When rhombohedral In₆WO₁₂ (R3̄, #148) (+3% (0001) biaxial strain, out-of-plane dimension fixed) is calculated with PBEsol (remark: without LO-TO splitting), the highest Γ-point phonon frequency is 767 1/cm. We ran PET-OMat-S (machine-learned potential) on tetragonal LaTi₂Zn (P4mm, #99) (remark: without LO-TO splitting) and found that its highest Γ-point phonon frequency is 249 1/cm. We ran MACE-MPA-0 (machine-learned potential) on Pb2GeSe2Te (P3m1) (remark: without LO-TO splitting) and found that its highest Γ-point phonon frequency is 176 1/cm. We ran PET-MAD-S 1.6 (machine-learned potential) on monoclinic SrY₂F₈ (C2/m, #12) (remark: without LO-TO splitting) and found that its highest Γ-point phonon frequency is 457 1/cm.